DFT results

* the reaction Al(CH3CH(CH2)CH3)2(CH3CH(CH3)O)* → Al(CH3CH(CH2)CH3)2* + CH3CH(CH3)O* on Al-terminated Al3Ti(110): harmonic transition-state theory on r2SCAN+rVV10//rev-vdW-DF2 (remark: the same calculation in rev-vdW-DF2 missed its lab check on barriers) log10 of the forward rate constant in s⁻¹ (200 °C) 5.3, log10 of the forward rate constant in s⁻¹ (300 °C) 6.6, log10 of the forward rate constant in s⁻¹ (400 °C) 7.4, log10 of the backward rate constant in s⁻¹ (300 °C, per site at unit coverages) 7.4, log10 of the reaction probability per collision from the gas (300 °C) 0.0
* reaction Ru(acac)* + O* → Ru(CH3C(O)CHC(CH2)O)* + OH* on Ru(10-11), acac: acetylacetonate: harmonic transition-state theory on optB88-vdW//rev-vdW-DF2 (remark: the same calculation in rev-vdW-DF2 missed its lab check on barriers; close to its periodic image, so may depend on the cell's size; the barrier may be too low, as DFT didn't follow the whole path) log10 of the forward rate constant in s⁻¹ (200 °C, per site at unit coverages) 1.9, log10 of the forward rate constant in s⁻¹ (300 °C, per site at unit coverages) 3.8, log10 of the forward rate constant in s⁻¹ (400 °C, per site at unit coverages) 5.1
* dissociation of adsorbed IrO(acac) into adsorbed IrO and adsorbed acetylacetonate on the (111) surface of Ir, acac: acetylacetonate: harmonic transition-state theory on RPBE//rev-vdW-DF2 (remark: DFT didn't follow the whole path; the saddle is mainly another motion than the bond's breaking) log10 of the forward rate constant in s⁻¹ (200 °C) 3.4, log10 of the forward rate constant in s⁻¹ (300 °C) 5.0, log10 of the forward rate constant in s⁻¹ (400 °C) 6.2, log10 of the backward rate constant in s⁻¹ (300 °C, per site at unit coverages) 3.8
* dissociation of adsorbed CH3CH2CH2 into CH3CHCH2* and H* on Si-terminated t-WSi2(112) (tetragonal): harmonic transition-state theory on rev-vdW-DF2 (remark: this method missed its lab check on barriers; the barrier may be too low, as DFT didn't follow the whole path) log10 of the forward rate constant in s⁻¹ (200 °C) -3.6, log10 of the forward rate constant in s⁻¹ (300 °C) -0.6, log10 of the forward rate constant in s⁻¹ (400 °C) 1.5, log10 of the backward rate constant in s⁻¹ (300 °C, per site at unit coverages) 1.0